First-principles data

a single Ru adatom on two layers of pseudomorphic Ni on Cu(111) by transition-state theory on RPBE with PBEsol's prefactor (remark: not checked against measurements; the added element's arrangement is assumed) -> rate per path of hopping in the easiest direction (25 °C) 5.6e+10 s⁻¹, rate per path of hopping in the easiest direction (100 °C) 1.2e+11 s⁻¹